Within r²SCAN, orthorhombic In₉Pd₄Tb₁₁ in Cmmm is found to have a distance between the nearest terbium and palladium atoms of 2.84 angstrom, a distance between the nearest palladium and indium atoms of 3.02 angstrom, a shortest In–In bond length of 3.04 angstrom and a distance between the nearest terbium and indium atoms of 3.20 angstrom. orthorhombic NiZr₃ in Cmcm was studied in r²SCAN, where its distance between the nearest zirconium and nickel atoms equals 2.62 angstrom. orthorhombic AsS in Pbcn was studied in r2SCAN+rVV10, where its distance between the nearest arsenic and sulfur atoms equals 2.25 angstrom. rhombohedral Te in R-3m was studied in r2SCAN+rVV10, where its shortest Te–Te bond length equals 3.17 angstrom. Within r²SCAN, TiNbNi in Fddd is found to have a shortest Ni–Ni bond length of 2.42 angstrom, a distance between the nearest titanium and nickel atoms of 2.52 angstrom and a distance between the nearest niobium and nickel atoms of 2.65 angstrom. FePt2Ag in P4/mmm was studied in r²SCAN, where its distance between the nearest iron and platinum atoms equals 2.61 angstrom and its shortest Ag–Ag bond length equals 2.83 angstrom. tetragonal Ge₂NaPd₂ in I4/mmm was studied in r²SCAN, where its distance between the nearest palladium and germanium atoms equals 2.49 angstrom and its distance between the nearest sodium and germanium atoms equals 3.27 angstrom. Within r2SCAN+rVV10, monoclinic CaLa₂ScSe₄ in P2/m is found to have a distance between the nearest scandium and selenium atoms of 2.79 angstrom, a distance between the nearest calcium and selenium atoms of 2.88 angstrom and a distance between the nearest lanthanum and selenium atoms of 3.00 angstrom. Within r²SCAN, tetragonal Ga₅IrRh₄ in P4/mmm is found to have a distance between the nearest rhodium and gallium atoms of 2.59 angstrom and a distance between the nearest iridium and gallium atoms of 2.62 angstrom. Within r2SCAN+U+rVV10, monoclinic F₆Ge₂Mn in C2/c is found to have a distance between the nearest germanium and fluorine atoms of 1.87 angstrom and a distance between the nearest manganese and fluorine atoms of 2.10 angstrom. Within r2SCAN+rVV10, monoclinic Br₂Cl₃Pu in Cm is found to have a distance between the nearest plutonium and chlorine atoms of 2.46 angstrom and a distance between the nearest plutonium and bromine atoms of 2.62 angstrom. Within r²SCAN, orthorhombic AlCuTi in Cmcm is found to have a distance between the nearest copper and aluminum atoms of 2.56 angstrom and a distance between the nearest titanium and copper atoms of 2.57 angstrom. tetragonal CuH₄KNa₂ in I-4 was studied in r²SCAN, where its distance between the nearest copper and hydrogen atoms equals 1.65 angstrom, its distance between the nearest sodium and hydrogen atoms equals 2.20 angstrom and its distance between the nearest potassium and hydrogen atoms equals 2.57 angstrom. orthorhombic GaIn₂Rh₃ in Cmmm was studied in r²SCAN, where its distance between the nearest rhodium and gallium atoms equals 2.60 angstrom and its distance between the nearest rhodium and indium atoms equals 2.68 angstrom. Within r²SCAN, Sc4ZrPd5 in P4/mmm is found to have a distance between the nearest scandium and palladium atoms of 2.82 angstrom and a distance between the nearest zirconium and palladium atoms of 2.93 angstrom. Within r²SCAN, orthorhombic AlScTi₂ in Cmcm is found to have a distance between the nearest titanium and aluminum atoms of 2.81 angstrom, a shortest Ti–Ti bond length of 2.84 angstrom and a distance between the nearest scandium and aluminum atoms of 2.95 angstrom. CaBiF5 in C2/c was studied in r²SCAN, where its distance between the nearest calcium and fluorine atoms equals 2.20 angstrom and its distance between the nearest bismuth and fluorine atoms equals 2.22 angstrom. YbCuGe in P63/mmc was studied in r²SCAN, where its distance between the nearest copper and germanium atoms equals 2.41 angstrom and its distance between the nearest ytterbium and copper atoms equals 3.07 angstrom. Within r²SCAN, orthorhombic AgIn₂Ni in Imm2 is found to have a distance between the nearest nickel and indium atoms of 2.62 angstrom and a distance between the nearest nickel and silver atoms of 2.75 angstrom. Within r2SCAN+U, CoCr2TiO6 in R3 is found to have a distance between the nearest titanium and oxygen atoms of 1.89 angstrom, a distance between the nearest chromium and oxygen atoms of 1.96 angstrom and a distance between the nearest cobalt and oxygen atoms of 2.00 angstrom. Within r2SCAN+rVV10, monoclinic BiPTe₂Y₄ in P2/m is found to have a distance between the nearest yttrium and phosphorus atoms of 2.82 angstrom, a distance between the nearest yttrium and bismuth atoms of 3.03 angstrom and a distance between the nearest yttrium and tellurium atoms of 3.05 angstrom. Within r2SCAN+U, triclinic MgO₁₆Ti₃V₅ in P1 is found to have a distance between the nearest vanadium and oxygen atoms of 1.75 angstrom, a distance between the nearest titanium and oxygen atoms of 1.82 angstrom and a distance between the nearest magnesium and oxygen atoms of 1.94 angstrom. monoclinic ordered ScHf₀.₂₅Zr₀.₇₅ in C2/m was studied in r²SCAN, where its distance between the nearest scandium and hafnium atoms equals 3.19 angstrom and its distance between the nearest scandium and zirconium atoms equals 3.19 angstrom. monoclinic CeO₅Pu in C2/c was studied in r2SCAN+U, where its distance between the nearest plutonium and oxygen atoms equals 1.85 angstrom and its distance between the nearest cerium and oxygen atoms equals 2.14 angstrom. Within r²SCAN, orthorhombic CuMn₅Pd₆ in Immm is found to have a distance between the nearest manganese and palladium atoms of 2.67 angstrom and a distance between the nearest palladium and copper atoms of 2.68 angstrom. Zr3Mn2Fe in P4/mmm was studied in r²SCAN, where its distance between the nearest zirconium and iron atoms equals 2.77 angstrom and its distance between the nearest zirconium and manganese atoms equals 2.92 angstrom. Within r2SCAN+rVV10, C26H38N6S2 in P-1 is found to have a distance between the nearest hydrogen and nitrogen atoms of 1.02 angstrom, a distance between the nearest carbon and hydrogen atoms of 1.08 angstrom, a distance between the nearest carbon and nitrogen atoms of 1.34 angstrom, a shortest C–C bond length of 1.39 angstrom and a distance between the nearest carbon and sulfur atoms of 1.70 angstrom. Within r2SCAN+rVV10, TlZnScCl6 in P-31c is found to have a distance between the nearest zinc and chlorine atoms of 2.46 angstrom, a distance between the nearest scandium and chlorine atoms of 2.49 angstrom and a distance between the nearest thallium and chlorine atoms of 3.15 angstrom. Within r²SCAN, tetragonal BaFeNd₂S₅ in I4/mcm is found to have a distance between the nearest iron and sulfur atoms of 2.26 angstrom, a distance between the nearest neodymium and sulfur atoms of 2.80 angstrom and a distance between the nearest barium and sulfur atoms of 3.37 angstrom. rhombohedral Ge₂NiSc in R-3m was studied in r²SCAN, where its distance between the nearest nickel and germanium atoms equals 2.40 angstrom and its distance between the nearest scandium and germanium atoms equals 2.77 angstrom. Within r2SCAN+rVV10, orthorhombic MgRb₂Se₂ in Ibam is found to have a distance between the nearest magnesium and selenium atoms of 2.58 angstrom and a distance between the nearest rubidium and selenium atoms of 3.42 angstrom. Within r²SCAN, monoclinic Cu₂Pd₂Sc in C2/m is found to have a shortest Cu–Cu bond length of 2.55 angstrom, a distance between the nearest palladium and copper atoms of 2.68 angstrom and a distance between the nearest scandium and palladium atoms of 2.70 angstrom.